Q: What does DD-r2SCAN give for oxygen-site phosphorus (PO) in InGaZnO₄ [P2/m] (with its cations ordered, in its lowest form at each charge) (remark: not checked against measurements)?
A: The lowest principal elastic dipole moment at charge +1 and E_F = E_v (positive sign: defect expands the lattice) is 8.2 eV, the intermediate principal value of the force dipole tensor (elastic dipole, positive for dilation of the crystal) in the +1 charge state, E_F at the valence band top is 16.8 eV and the largest principal value of the elastic dipole tensor in charge state +1 with the Fermi level at the VBM (positive for lattice expansion) is 32.5 eV.

Q: What does HSE06-D3//r2SCAN+rVV10 give for Ga(NMe2)3 adsorbed on α-cristobalite SiO2(101) with 4.9 single silanols per nm² (coverage 0.61 per nm², reacted: GaC6H19N3 (with H from the surface, on O)) (remark: the same calculation in r2SCAN+rVV10 missed its lab check; counts from the monomer, though the vapour can be largely dimers; other products may be lower)?
A: The reactive chemisorption energy, gas-phase reference (negative = exothermic) is -2.60 eV.

Q: What does optB88-vdW//rev-vdW-DF2 give for NH₃* + Br* -> NH₂* + HBr* on Mo (321) (remark: not checked against measurements)?
A: The surface reaction energy ΔE, each adsorbate in its own cell is 1.45 eV.

Q: What does ωB97M-V/SMD//B3LYP-D4 with no outer waters give for the aqueous half-reaction [RuO3(OH)(H2O)] + H⁺ + e⁻ ⇌ [RuO(OH)4] (remark: this method missed its lab check; the method's mean absolute error on like measurements is 0.49 V)?
A: The E°_red (vs. SHE) is 2.01 V.